Simulation summary

With r²SCAN+rVV10//rev-vdW-DF2, we obtain for cyclo[CCH₂CH₂CH(O)CHCH₂CH₂CH]* → cyclo[CCH(O)CH₂CH₂CCHCH₂CH₂]* + H* on Ru(0001) (remark: the same calculation in rev-vdW-DF2 missed its lab check) an activation barrier from the adsorbed reactant of 0.28 eV.